Simulation summary

At the DFT (r2SCAN) level, Al4 Pt2 Ti1 (No. 166) (+1.5% (11$\bar{2}$0) biaxial strain, out-of-plane dimension fixed) shows an electronic DOS in a window of about ±0.2 eV centered on the Fermi energy of 0.463 states/eV per atom, a spin polarization near the Fermi level of 57.54 %, a largest on-site spin moment of 0.752 μ_B, a strain energy per atom of 6.809 meV atom⁻¹ and a mean in-plane stress σ$_{∥}$ (positive = tensile) of 4.771 GPa.
According to DFT (PBEsol), Ta3CuAu2Zn6 (Cmmm) has a compression modulus of 157 GPa.
At the DFT (PBEsol) level, La3 Mg2 Sn1 (No. 65) (ε = +2.4% along [010], all other strain components zero) shows an electronic DOS in a window of about ±0.2 eV centered on the Fermi energy of 0.991 states/eV per atom, a strain energy per atom of 3.860 meV atom⁻¹ and a tension-positive uniaxial stress of 1.720 GPa.
At the PBEsol+U level, Cu1 F6 V1 (No. 148) (remark: doubtful) shows a hole conductivity effective mass (directional harmonic mean) of 1.897 m₀.
At the DFT (r2SCAN) level, Ti2Al2C3 (C2/m) (on the lattice of Hf2Al2C3) shows a mean NN distance of 2.044 Å and a mean distance between the titanium site and the 5 closest atoms of 2.250 Å.
At the HSE06+D3 level, SiH4 (I-43m) (at 1 GPa) shows a V/N of 11.7 A^3/atom.
At the DFT (PBEsol) level, La1 Pd5 (No. 216) (constrained to the LaCu$_{5}$ lattice) shows a compression modulus of 311 GPa.
According to WC, Ca3 La1 Se4 (No. 65) (constrained to the Sr$_{3}$LaSe$_{4}$ lattice) has an electronic DOS in a window of about ±0.2 eV centered on the Fermi energy of 0.344 states/eV per atom.
According to hybrid DFT (HSE06), Ca2Rh (I4/mmm) has a calculated band gap E$_{g}$ of 0.00 eV.
At the DFT (r2SCAN) level, Au1 Cl2 Li1 (No. 166) shows an electron band mass of 0.59 m₀.
According to DFT (PBEsol), Ge2 Mg2 O8 Sn1 (No. 12) has a hole conductivity effective mass (directional harmonic mean) of 2.844 m₀.
At the DFT (r2SCAN) level, Cu1 Ni1 Pt2 Rh1 (No. 156) (3 GPa) shows a total magnetic moment per atom of 0.58 Bohr magnetons per atom.
According to hybrid DFT (HSE06), SrCaPt2Al6 (Amm2) has an enthalpy of formation of -0.74 eV/atom.
At the r2SCAN+D3(BJ) level, S9 Sb2 Si3 (No. 176) (-1% (0001) biaxial strain) shows a V/N of 25.3 A^3/atom.
According to HSE12s, Cu1 Pd1 Pt1 Ru1 (No. 216) has an electronic DOS in a window of about ±0.2 eV centered on the Fermi energy of 0.470 states/eV per atom, a spin polarization near the Fermi level of -53.36 % and a largest on-site spin moment of 2.808 μ_B.
According to SG4, Sc2Ge2O5 (P-3m1) has a calculated smallest direct gap of 0.835 eV.
At the DFT-LDA level, TaMn2In (P4/mmm) (no spin) shows an electronic DOS in a window of about ±0.4 eV centered on the Fermi energy of 1.544 states/eV per atom.
At the hybrid DFT (HSE06) level, Cu1 F1 O1 (No. 12) (constrained to the AgOF lattice) shows a total magnetic moment per atom of 0.33 Bohr magnetons per atom.
At the PBEsol+DMFT level, Al3 Ni2 Pt1 (No. 156) (+1% (10$\bar{1}$0) biaxial strain, out-of-plane dimension fixed) shows a long-time d-shell moment in the paramagnet (maximum over sites) of 0.104 μ_B, a largest instantaneous d-shell magnetic moment of 0.985 μ_B and a quasiparticle mass enhancement factor m*/m$_{b}$ of 1.228.
At the rSCAN level, Mg2ZnS2Se (I4mm) (remark: doubtful: it includes the strain energy of another functional's geometry) shows an enthalpy of formation of -1.26 eV/atom.
According to r2SCAN0, Lu2 S1 Se2 (No. 71) has a calculated smallest direct gap of 3.252 eV.
At the TM level, Pd6Au5In (P2/m) (on the lattice of Pd6Au5Ag) shows an electronic DOS in a window of about ±0.4 eV centered on the Fermi energy of 0.550 states/eV per atom.
According to hybrid DFT (HSE06), zinc germanium diarsenide (ZnGeAs$_{2}$) (No. 25) has a calculated band gap E$_{g}$ of 0.22 eV. In experiments on ZnGeAs2 (I-42d), the band gap is 1.15 eV.
According to SevenNet-0 (machine-learned potential), Ga1 Rh2 Ti1 (No. 225) (remark: doubtful: the cell is unstable against strain in DFT) has a compression modulus of 194 GPa.
According to PBE+U, Eu2Ni5Zn5 (Pmmm) has a V/N of 16.1 A^3/atom.
At the DFT-LDA level, F30 O6 Te7 (No. 148) (remark: doubtful: it includes the strain energy of another functional's geometry) shows an enthalpy of formation of -2.02 eV/atom.
According to DFT-LDA, 2H-TaS2 (P63/mmc) (+1% biaxial strain in the (0001) plane) has an electronic DOS in a window of about ±0.2 eV centered on the Fermi energy of 0.801 states/eV per atom, a strain energy per atom of 2.995 meV atom⁻¹ and a mean in-plane stress σ$_{∥}$ (positive = tensile) of 2.733 GPa.
At the DFT-LDA level, vanadium(IV) telluride (VTe$_{2}$) (No. 160) (0.5 GPa) shows a total magnetic moment per atom of 0.25 Bohr magnetons per atom.
At the DFT (r2SCAN) level, chromium gallium carbide MAX phase (-2% (0001) biaxial strain) shows a 589 nm reflectivity of 45.76 %, an index of refraction n for 589 nm light of 4.201, a k (589 nm) of 1.983, an index of refraction n for 193 nm light of 2.089 and a k (193 nm) of 3.425.
According to hybrid DFT (HSE06), Ni3 Pt1 Ta8 (No. 98) has a calculated band gap E$_{g}$ of 0.00 eV.
At the RS-DDH level, ferroelectric lithium metatantalate shows a calculated smallest direct gap of 5.551 eV. Experimentally, LiTaO3 (R3c) has a smallest direct gap of 4.9 eV (298 K).
At the r2SCANh+SOC level, rubidium dibromoiodate (RbIBr$_{2}$) (No. 166) (ε = +2.4% along [0001], all other strain components zero) shows a calculated smallest direct gap of 2.849 eV.